DFT results

Within r2SCAN + SOC, free carriers (electrons) in Al(IO3)3 in P63 is found to have an absolute Seebeck coefficient S(T = 900 K) at doping level N = 1e+18 cm⁻³ of -737 μV K⁻¹, an absolute Seebeck coefficient S(T = 900 K) at doping level N = 1e+19 cm⁻³ of -539 μV K⁻¹, an absolute Seebeck coefficient S(T = 900 K) at doping level N = 1e+20 cm⁻³ of -342 μV K⁻¹ and an absolute Seebeck coefficient S(T = 900 K) at doping level N = 1e+21 cm⁻³ of -156 μV K⁻¹.

Within DFT (r2SCAN), Ta5Al3C in P63/mcm is found to have an a-axis resistivity at 300 K of 68 μΩ-cm and a c-axis resistivity at 300 K of 28 μΩ-cm.